Computed values

Hf1 Ir2 Pt1 in No. 123 by PBE => magnetic moment 0.00 μB per atom
MnAu2 in I4/mmm by r²SCAN => formation energy per atom -0.30 eV/atom
FeNiB2 in Pmc21 by r²SCAN => largest atomic magnetic moment 1.96 μB, magnitude of the spin polarisation of the Fermi-level density of states 0.0 %
B2 Ti1 W1 in No. 109 by r²SCAN => volume 10.2 Å^3/atom